Simulation summary

DFT (PBEsol) gives ordered Hf0.5Ti0.5Zr2In2 (space group P4/m, #83) an E_form of -0.17 eV atom⁻¹.
HSE06 hybrid DFT predicts that Ir4Al5 (space group P-1, #2) has an E_form of -0.78 eV atom⁻¹.
r2SCAN+D3(BJ) gives ordered ZrSe0.25S1.25Te0.5 (space group P1, #1) an E_form of -1.63 eV atom⁻¹.
SevenNet-l3i5 (machine-learned potential) predicts that SnMo3S2Te6 (space group P3m1) (remark: doubtful: it includes the strain energy of another functional's geometry) has an E_form of -0.29 eV atom⁻¹.